First-principles data

| Compound | Symmetry | System | Functional | Remark | Result |
|---|---|---|---|---|---|
| TlAlGeS$_{3}$ | P2$_{1}$/m | Ge$_\text{Al}$ defect | HSE | further charges may be stable | ε(+/-) − E$_{v}$ 0.22 eV; E$_{c}$ − ε(+/-) 0.89 eV |
| AgScSe$_{2}$ | P-3m1 | As$_\text{Se}$ defect | HSE | - | ε(0/-) − E$_{v}$ 0.09 eV; E$_{c}$ − ε(0/-) 1.42 eV |